| Compound | Space group | System | Method | Remark | Calculated VBM–CBM gap [eV] |
|---|---|---|---|---|---|
| cubic NiCuH3 | Pm-3m | - | HSE | - | 0.00 |
| tetragonal InAuSc2 | P4/mmm | 1 GPa | HISS | - | 0.00 |
| tetragonal In4N2PAs | P-42m | - | GGA-PBEsol | - | 0.00 |
| tetragonal In2Ag2TiZr | P-4m2 | - | HISS | doubtful: the gap is so narrow that the bands may be crossed or inverted | 0.11 |